DFT results

Calculations on the aqueous cleavage of the Si-Si bond of SiH(SiH3)2-SiH3 (a cluster model of silicon) by water (3 further explicit waters, in pure water, direct path with no adduct) with ωB97M-V/C-PCM//B3LYP-D4 (remark: this method missed its lab check) yield a Gibbs energy barrier at 25 °C (largest rise from the reactants or any minimum reached first) of 154.7 kJ/mol and a log10 of the Eyring rate per bond in s⁻¹ (25 °C, in pure water) of -14.3.

With r2SCAN-D4//ωB97X-D3(BJ), we obtain for the gas-phase dissociative electron attachment e⁻ + SiCl2(OEt) → SiCl(OEt) + Cl⁻ (remark: not checked against measurements) a thermochemical threshold energy at 0 K of -0.57 eV.

With HSE06 at r2SCAN's lattice, we obtain for a pair made of a H interstitial and Zr incorporated on the Al sublattice in sapphire (Al2O3) (charge 0, C3 symmetry, local vibrational mode: the highest of 2, mainly a stretch of Zr-H) a harmonic wavenumber of 2301 cm-1.

Calculations on gaseous In(CF3)3 (name: tris(trifluoromethyl)indium) with ωB97X-D3(BJ) yield a zero-point energy of 1.090 eV.

Calculations on a C atom (in C5H7O2; bonded to 3 H and C; one of 2 alike) of reacted acetylacetone (enol) (split into C5H7O2 (on Mo) and H (on Mo)) on Mo(110) slab with a p(2×1) array of O adatoms in threefold-coordinated hollows (½ monolayer) (0.89 nm⁻² coverage) with RPBE ΔSCF on r2SCAN+rVV10 geometries (remark: its lab check passed, but had no case like this; other products may be lower) yield a core-level C 1s binding energy (from the Fermi level, calibrated to one measured line) of 285.20 eV.

Calculations on the gas-phase dissociative electron attachment e⁻ + SbMe2(NCO) → SbMe2⁻ + NCO with r2SCAN-D4//ωB97X-D3(BJ) (remark: not checked against measurements) yield a thermochemical threshold energy at 0 K of 2.64 eV.

Calculations on the fcc-Ir(111)/melt-quenched-TiN/fcc-Ir(111) stack with a barrier of about 15 Å (lowest total energy of 3 small trial structures, bottom layer first, close-packed directions parallel, both leads aligned with one another) with r2SCAN (remark: a learned potential made the glass) yield a mean Bader charge of the interlayer's Ti atoms of 1.79 e and a mean Bader charge of the interlayer's N atoms of -1.64 e.

Calculations on the product-complex minimum on the gas-phase potential energy surface for MoOF4 + Si(NH2)4 → MoO(NH2)F3 + SiF(NH2)3 (singlet; second reactant: a molecular model of an amino group; surface modeled: silicon nitride) with PW6B95-D3(BJ)//ωB97X-D3(BJ) (remark: not checked against measurements) yield an enthalpy at 298 K relative to the separated reactants of -141.8 kJ/mol.

Calculations on interstitial F in amorphous Ga-Zn oxide (Ga:Zn = 2:1) (at a site where it rests at charge -1 as a fluoride ion, with F bonded to Zn at 2.04 Å, Zn at 2.09 Å, Zn at 2.27 Å, Zn at 2.39 Å, Fermi level at the conduction band minimum, against ½F2) with HSE06 (remark: a learned potential made the glass; not checked against measurements; one site in one model) yield a formation energy (charge -1) of -3.76 eV.

With ωB97M-V//ωB97X-D3(BJ), we obtain for the gas-phase reaction Ru(C2H5)Cp(CO) + SiH3NHSiH3 → RuH(N(SiH3)2)(C2H5)Cp(CO) (second reactant: a molecular model of an imide bridge; surface modeled: silicon nitride) (remark: not checked against measurements; a species has a lower, rearranged form) a reaction enthalpy at 298 K of 42.6 kJ/mol, a Gibbs energy of reaction at 100 °C and 1 bar of 119.3 kJ/mol, a Gibbs energy of reaction at 200 °C and 1 bar of 139.5 kJ/mol, a Gibbs energy of reaction at 300 °C and 1 bar of 159.5 kJ/mol and a Gibbs energy of reaction at 400 °C and 1 bar of 179.2 kJ/mol.

Calculations on vacancy-assisted W migration in Ti (P63/mmc, No. 194) (on the Ti sublattice, in a pair with one Ti vacancy) with optB86b-vdW on r2SCAN geometries (remark: not checked against measurements; a lower path may be missing) yield a migration barrier (within the (001) plane) of 0.55 eV, a upper bound on the migration barrier (in all three dimensions) of 0.59 eV and a top of the highest hop in which the guest moves (above the lowest guest-vacancy pair) of 0.55 eV.

Calculations on 1,3-dimethylimidazol-2-ylidene adsorbed on W(110), with half a layer of O in threefold hollows (2×1) (coverage 0.88 per nm², intact) with rev-vdW-DF2 yield a shortest bond from adsorbate C to surface W of 2.30 Å.

Calculations on the gas-phase reaction SiH3(NsBu2) + HF → SiH2F(NsBu2) + H2 with transition-state theory on PBE0-D3(BJ) (remark: not checked against measurements; the barrier from the reactants' complex may be much higher) yield a log10 of the rate per molecule in s⁻¹ under 100 Pa of the co-reactant (200 °C) of -9.0, a log10 of the rate per molecule in s⁻¹ under 100 Pa of the co-reactant (300 °C) of -7.1 and a log10 of the rate per molecule in s⁻¹ under 100 Pa of the co-reactant (400 °C) of -5.6.

With RPBE + Boltzmann transport, we obtain for NiZnSb (F-43m) (remark: the same calculation in r2SCAN missed its lab check) an electron mean free path at 295 K, as ρλ over the phonon-limited resistivity of 10.2 nm and a current-weighted electron mean free path at 295 K of 10.9 nm.

Calculations on the decomposition of adsorbed SiH3N(C(CH3)(NCH3))(CH3) to adsorbed N,N'-dimethylacetamidinate and adsorbed SiH3 over the Ru/Si-terminated (110) surface of RuSi in the CsCl structure (Me-amd: N,N'-dimethylacetamidinate) with optB88-vdW//rev-vdW-DF2 (remark: the same calculation in rev-vdW-DF2 missed its lab check; it probably has a faster way to split) yield an activation barrier from the adsorbed reactant of 0.76 eV and an energy of the transition state relative to the gas-phase reactant of -1.46 eV.

With transition-state theory on optB88-vdW//r2SCAN+rVV10, we obtain for the reaction F* + BuSH → SBu* + HF (BuSH = butanethiol) on a-SiO2 with 4.1 F/nm² (A = 1.45 nm², P = 10 Pa) (remark: r2SCAN+rVV10 missed its lab check on sticking probabilities; one patch of a glass that a learned potential made; the slab has a lower form; with estimated vibrations) a Arrhenius activation energy of the reaction from the adsorbed state (250 °C) of 1.74 eV, a log10 of the rate constant of the reaction from the adsorbed state in s⁻¹ (250 °C) of -4.3, a log10 of the reverse rate constant in s⁻¹ (250 °C) of 4.6 and a log10 of the reaction probability per collision (250 °C) of -14.2.

With r2SCAN ΔSCF on HSE06 geometries, we obtain for a Si atom (bonded to 4 N at 1.66 to 1.74 Å; 3.1 Å from the defect's centre; 6.8 Å into the amorphous Si3N4 from the interface) at an N vacancy (charge -3; 4.6 Å into the amorphous Si3N4 from the interface) in a stack of SiO2 on Si3N4 (remark: atoms' shifts narrowly missed their lab check; one small model of the interface; atoms move off their sites; the frozen core made Si's shifts 12% too large in test molecules) a core-level Si 2p binding-energy shift (relative to the same atom without the defect) of -2.99 eV.

With r2SCAN+rVV10//rev-vdW-DF2, we obtain for the reaction CH2N* → CH2* + N* on Ni/Si-terminated NiSi(111) (remark: not checked against measurements) a reaction energy (each species adsorbed separately) of -0.19 eV.

Calculations on the product complex of the gas-phase protolysis Pt(MeCp)(CH3)3 + N2H4 → Pt(NH2NH)(CH3)3 + MeCpH (singlet; MeCpH: 1-methylcyclopentadiene) with PBE0-D3(BJ)//ωB97X-D3(BJ) (remark: not checked against measurements) yield an enthalpy at 298 K relative to the separated reactants of 60.4 kJ/mol.

With LDA on r2SCAN geometries, we obtain for the twin lamella three spacings thick on (111) in BN (F-43m) (both faces together) a step in an electron's potential energy across the fault (going towards the cation face) of 0.072 eV.

With PBEsol, we obtain for Ca-substituted Ruddlesden-Popper Sr4Ti3O10 (4 Ca on Sr sites per 2 f.u.) (lowest arrangement found, stress-free, space group Aea2) (remark: not checked against measurements; the Ruddlesden-Popper cell can't hold tilts that may lower it) a lowest zone-center optical phonon (34-atom cell, no LO-TO splitting) of 62 cm-1 and a highest zone-center optical phonon (34-atom cell, no LO-TO splitting) of 807 cm-1.

Calculations on a surface Hf atom (bonded to 6 O, and to N of the adsorbate; 1.1 Å below the adsorbate-free surface's top heavy atom) beside intact adsorbed SiMe3(NHSiMe3) on bare monoclinic HfO2(-111) (coverage 0.76 per nm²) with PBEsol ΔSCF on r2SCAN+rVV10 geometries (remark: its lab check passed, but had no case like this; its calibration, in a metal, may not carry over; at best metastable, as a reacted form is lower; less sure for a transition metal in a compound) yield a core-level Hf 4f7/2 binding energy (from the vacuum level of the adsorbate-free surface, calibrated to one measured line) of 21.38 eV.

Calculations on an In atom (bonded to 6 O at 2.08 to 2.63 Å) in low-density amorphous InGaZnO4 (5.24 g/cm³) (non-defective cell, melt-quench realization 7) with HSE06 on r2SCAN geometries (remark: such values missed their lab check, which had only other elements; a learned potential made the glass) yield a quadrupole coupling C_Q of ¹¹⁵In of 214 MHz.

With HSE06 on r2SCAN+rVV10 geometries, we obtain for a freestanding anatase (I41/amd) TiO2 (100) slab with 4 cation layers (before adsorption) (remark: not checked against measurements; these methods wrongly put other TiO2 phases below rutile) an energy relative to the bulk rutile (P42/mnm) phase of 264.4 meV per cation and an energy of the crystal that it was cut from relative to the bulk rutile (P42/mnm) phase of -91.7 meV per cation.